DFT results

a learned potential, on a structure that the potential relaxed and DFT didn't run on Na3BiF6 [P-6m2] finished: volume by a learned potential, on a structure that it relaxed and DFT didn't = 13.91 Å³ per atom, formation energy by a learned potential, on a structure that it relaxed and DFT didn't = -2.663 eV per atom, energy above rivals by a learned potential, on a structure that it relaxed and DFT didn't = 88 meV per atom